{"formula": "ordered SnS1.5Se0.5", "sg": "C2/m, No. 12", "xc": "r2SCAN+D3(BJ)", "lattice constant a [Å]": 16.15, "b-axis length [Å]": 3.703, "c-axis length [Å]": 12.45, "density [g/cm³]": 4.721, "average distance from each atom to its closest neighbor [Å]": 2.581, "angle β between the conventional lattice vectors a and c [deg]": 128.8}
{"formula": "Sr2Cr3As2O2", "sg": "I-4m2", "xc": "DFT-r2SCAN", "lattice constant a [Å]": 4.052, "c-axis length [Å]": 18.59, "density [g/cm³]": 5.580, "average distance from each atom to its closest neighbor [Å]": 2.383, "shortest O–neighbor distance in the first coordination shell [Å]": 2.026, "largest O–ligand distance in the first coordination shell [Å]": 2.026}
{"formula": "WNi4", "sg": "I4/m, No. 87", "xc": "DFT-r2SCAN", "lattice constant a [Å]": 5.684, "c-axis length [Å]": 3.515, "density [g/cm³]": 12.24, "average distance from each atom to its closest neighbor [Å]": 2.509, "shortest Ni–neighbor distance in the first coordination shell [Å]": 2.507, "largest Ni–ligand distance in the first coordination shell [Å]": 2.549, "experiment": "a = 5.73, c = 3.55 Å (body-centred tetragonal)"}
{"formula": "CsRbSn2O3", "sg": "R-3m, No. 166", "case": "4.5 GPa", "xc": "DFT-r2SCAN", "lattice constant a [Å]": 5.964, "c-axis length [Å]": 14.94, "density [g/cm³]": 5.453, "average distance from each atom to its closest neighbor [Å]": 2.309, "shortest Cs–neighbor distance in the first coordination shell [Å]": 3.027, "largest Cs–ligand distance in the first coordination shell [Å]": 3.027}